Computed values

compound & symmetry & system & functional & result \\
\hline
orthorhombic Cu$_9$Hf$_3$Mn$_2$P$_7$ & Amm2 & - & GGA-PBE & net magnetic moment μ 0.0 μB per atom \\
tetragonal Br$_3$Cl$_3$Cs$_2$Pb$_2$ & P$\bar{4}$m2 & at 2 GPa & PET-MAD-S 1.6 (machine-learned potential) & volume per atom 36 A^3/atom \\
Nb4Pd3P8 & P-4m2 & - & SevenNet-0 (machine-learned potential) & volume per atom 16 A^3/atom \\
hexagonal Co$_6$MoTa & P$\bar{6}$m2 & biaxially strained by -0.75% in the (0001) plane & revPBE & computed band gap 0.0 eV \\